Calculated properties

HSE06 on r2SCAN geometries run on InGaZnO4 (amorphous, low density, 5.53 g/cm³), O atom (bonded to 3 In and 1 Zn; 3.81 Å from the defect) at an O vacancy holding one H (charge -1; as H on metal; the missing O was bonded to 4 In; nearest metals In at 1.9 Å, In at 2.0 Å, In at 2.5 Å, In at 2.7 Å and Ga at 3.6 Å) (remark: such values missed their lab check; a learned potential made the glass; metals trap two of the electrons, and in HSE06 such forms are almost never as stable as charge +1; includes a lasting rearrangement of the glass) finished: electric quadrupole coupling constant C_Q of the O-17 nucleus = 1.16 MHz